First-principles data

Compound  Symmetry  Functional  Remark  Result
C4H10N8NiS2  C2/c, #15  r²SCAN+rVV10  -  elastic constant C11 78.2 GPa; elastic constant C12 10.9 GPa; elastic constant C13 22.7 GPa; elastic constant C22 62.5 GPa; elastic constant C23 13.5 GPa; elastic constant C33 27.2 GPa
Y4CTe3  Cmmm  r²SCAN+rVV10  metallic, and in good metals electrons carry most of the heat  Pugh's ratio B/G 1.63; speed of sound (longitudinal) 4.72 km s⁻¹; sound velocity v_T (shear mode) 2.75 km s⁻¹; average sound velocity 3.05 km s⁻¹; Debye temp. 306 K; κ_ph,min 0.65 W/(m K)
Rb2Na3ReO6  C2/m  r²SCAN  -  E_above_hull 43 meV/atom; cohesive energy per atom 4.26 eV per atom; mass density 4.93 g/cm3; E_form (SOC) -1.809 eV per atom
CaMgRuH6  F-43m, #216  r²SCAN+SOC  -  spin splitting of the valence band 0.00 meV; CB spin splitting 0.00 meV
NaTiCl2F2  C2/c, #15  r²SCAN+U  -  3d orbital population per Ti atom (occupied states) 2.1; barycentre of the filled part of the Ti 3d band referenced to the valence band edge E_v -2.71 eV; 3p orbital population per Cl atom (occupied states) 5.5; barycentre of the filled part of the Cl 3p band referenced to the valence band edge E_v -2.98 eV; 2p orbital population per F atom (occupied states) 5.6; barycentre of the filled part of the F 2p band referenced to the valence band edge E_v -5.04 eV
Rb4PoS  R-3m, #166  r²SCAN+rVV10  -  atomic volume 45.6 Å³ per atom
Hf4GaSnC2  P-6m2  r²SCAN  -  rigidity modulus 106 GPa; E 258 GPa; Poisson's ratio 0.21; mass density 11.5 g/cm3; bulk modulus of elasticity 150 GPa; universal anisotropy index A^U 0.01
rock-salt LaTe  Fm-3m  r²SCAN+rVV10  -  perceptual lightness L* 54; a* 10; CIE 1976 b* coordinate 21; CIE 1976 a,b chroma 23
Cu2ZrTeSeS  C2/m, #12  r²SCAN  -  3d orbital population per Cu atom (occupied states) 9.7; barycentre of the filled part of the Cu 3d band referenced to the valence band edge E_v -2.91 eV; 4d orbital population per Zr atom (occupied states) 2.8; 5s orbital population per Te atom (occupied states) 1.8; barycentre of the filled part of the Te 5s band referenced to the valence band edge E_v -11.42 eV; 5p orbital population per Te atom (occupied states) 4.5
K3FeO2  P41212, #92  r²SCAN  -  3p orbital population per K atom (occupied states) 5.9; barycentre of the filled part of the K 3p band referenced to the valence band edge E_v -14.65 eV; 3d orbital population per Fe atom (occupied states) 6.4; barycentre of the filled part of the Fe 3d band referenced to the valence band edge E_v -2.02 eV; 2p orbital population per O atom (occupied states) 5.2; barycentre of the filled part of the O 2p band referenced to the valence band edge E_v -3.14 eV
HoH2Br  R-3m, #166  r²SCAN+rVV10  -  NN Ho–H separation 2.15 Å; NN Ho–Br separation 2.88 Å
hafnium diantimonide (HfSb2)  Pnnm, #58  r²SCAN  -  absorption cross section per particle volume (C_abs/V) for a small sphere immersed in water, 400 to 700 nm 10 μm²/μm³; absorption cross section per particle volume (C_abs/V) for a small sphere immersed in water, 700 to 1350 nm 3.8 μm²/μm³
K3Ag2PbCl9  P-3m1, #164  r²SCAN+rVV10  -  perceptual lightness L* 32; a* 39; CIE 1976 b* coordinate 20; CIE 1976 a,b chroma 44
Ni2AuSi4  R-3m, #166  r²SCAN  -  perceptual lightness L* 75; a* 0.00; CIE 1976 b* coordinate -1; CIE 1976 a,b chroma 1
CaMnMo2O8  I-4m2, #119  r²SCAN+U  -  mass density 4.09 g/cm3
CsK2SbS4  I-42m  r²SCAN+rVV10 shifted to the HSE06 gap  -  static refractive index n(0) 1.89; high-frequency dielectric constant 3.57; real refractive index (589 nm) 1.96; long-wavelength birefringence 0.027; Δn(589 nm) 0.028; Abbe number (ν_d) 18
C20H14O10Zn  P-1, #2  r²SCAN+rVV10  -  2p orbital population per O atom (occupied states) 4.7; barycentre of the filled part of the O 2p band referenced to the valence band edge E_v -3.76 eV
Ba4Ir2O9  P-3m1, #164  r²SCAN  -  ⟨V_Bader⟩(Ba) 23.7 Å3; ⟨V_Bader⟩(Ir) 11.2 Å3; ⟨V_Bader⟩(O) 13.5 Å3
Na4Sc3UTe8  R-3m, #166  r²SCAN+rVV10  -  ⟨V_Bader⟩(Na) 10.0 Å3; ⟨V_Bader⟩(Sc) 12.2 Å3; ⟨V_Bader⟩(U) 23.2 Å3; ⟨V_Bader⟩(Te) 46.7 Å3
ScAsO4·H2O  P-1, #2  r²SCAN  -  atomic volume 11.2 Å³ per atom
La2Rh4Sn3Bi  P-4m2, #115  r²SCAN  -  DOS(E_F) (with SOC) 0.60 per eV per atom
Ti8O15  P1, #1  r²SCAN+U  -  electron effective mass at 13° from the b axis 3.8 mₑ; conduction-band effective mass at 6° from the a axis 4.7 mₑ; out-of-plane (⊥ ab) electron effective mass m* 10 mₑ
Ba4GeBr4  C2/m  r²SCAN+rVV10 shifted to the HSE06 gap  -  refractive index at 589 nm normal to the ab plane 2.58; refractive index for 589 nm light polarised parallel to the a-axis 2.47; refractive index n_b at 589 nm 2.22
Ba2PrSbO6  R-3, #148  r²SCAN  -  absolute value of eQV_zz/h at the antimony nucleus 2.71 MHz; highest ν_NQR(Sb) 0.812 MHz; electric field gradient (EFG) V_zz at oxygen nuclei 6.28 ×10²¹ V/m²; asymmetry parameter of the electric field gradient at O 0.14; absolute value of eQV_zz/h at the oxygen nucleus 3.89 MHz; highest ν_NQR(O) 1.16 MHz
HfTiZn  P4/nmm, #129  r²SCAN  -  reflection dip wavelength λ_dip 480 nm; reflectance at the local minimum of the reflection spectrum 51 %
LaCmPo6  Amm2, #38  r²SCAN+rVV10  -  atomic volume 34.7 Å³ per atom
Cs2TlVI6  C2/m  r²SCAN+U+rVV10  -  ⟨V_Bader⟩(Cs) 43.1 Å3; ⟨V_Bader⟩(Tl) 30.1 Å3; ⟨V_Bader⟩(V) 11.7 Å3; ⟨V_Bader⟩(I) 51.1 Å3
RbTlHg2Cl6  C2/c, #15  r²SCAN+rVV10  -  4p orbital population per Rb atom (occupied states) 6.0; barycentre of the filled part of the Rb 4p band referenced to the valence band edge E_v -9.10 eV; 6s orbital population per Tl atom (occupied states) 1.9; barycentre of the filled part of the Tl 6s band referenced to the valence band edge E_v -3.16 eV; 6p orbital population per Tl atom (occupied states) 0.9; 5d orbital population per Hg atom (occupied states) 9.9
AgInGeS3  Cmcm, #63  r²SCAN  -  barycentre of the filled part of the Ge 4s band referenced to the valence band edge E_v -6.97 eV; 4p orbital population per Ge atom (occupied states) 2.0; 3p orbital population per S atom (occupied states) 4.6; barycentre of the filled part of the S 3p band referenced to the valence band edge E_v -2.76 eV
Tl3VCl7  Cm, #8  r²SCAN+U+rVV10  -  E_above_hull 83 meV/atom; mass density 4.95 g/cm3; E_form (SOC) -1.136 eV per atom
CoP3O9  Pccn, #56  r²SCAN+U  -  hole mass along the b-axis 8.0 mₑ; m_h* along a 12 mₑ; c-axis hole effective mass 13 mₑ
RbH2I3O9  P1, #1  r²SCAN  -  Pugh's ratio B/G 1.78; speed of sound (longitudinal) 3.02 km s⁻¹; sound velocity v_T (shear mode) 1.71 km s⁻¹; average sound velocity 1.90 km s⁻¹; Debye temp. 229 K; κ_ph,min 0.59 W/(m K)